First-principles data

Task: estimate the DD-PBE0 on HSE06 geometries result for Ta incorporated on the Hf sublattice in HfO2 (#29) (charge 0, spin 1/2, about C1 symmetry, nucleus: Hf with 7 O at 2.04 to 2.26 Å, 3.38 Å from the atom with the most spin) (remark: hardly checked against measurements for such a metal; the electron may be partly the host's own; the isotropic part lacks core polarization).
Answer: A_iso(¹⁷⁷Hf) 12.7 MHz and dipolar ¹⁷⁷Hf hyperfine coupling constant T (A∥ = a_iso + 2T) -0.40 MHz